DFT results

1. InGaO2 (R-3m): HSE06 HSE06 BTE mean free path Λ50 at 50% thermal conductivity accumulation at room temperature 38.6 nm, fraction of the scattering of heat-carrying phonons arising from four-phonon (4ph) processes in an HSE06 Boltzmann transport calculation at room temperature 7.6 %
2. Ti2BN (Cmcm): r2SCAN heat of formation -1.45 eV atom⁻¹
3. monoclinic AsSc5Te5 (C2/m, monoclinic): r2SCAN average volume per atom 26.4 Å3/atom
4. half-Heusler GaLiSi: AMSET without the carriers' screening of phonons (r²SCAN's bands fitted to HSE06's, with spin-orbit coupling) Fröhlich scattering fraction for electrons in the impurity-free crystal at 600 K 67 %, AMSET n-type PF_best/PF_worst at 600 K and the optimal doping for the best axis 1.0, AMSET-calculated best-axis power factor (PF) at 600 K, maximized over electron concentration 76.6 μW/(cm K²), n-type electrical conductivity from AMSET at a carrier density of 10¹⁹ cm⁻³ and T = 600 K 299 S/cm, AMSET-calculated mobility at 600 K for an electron concentration of 10¹⁹ cm⁻³ 187 cm2/V·s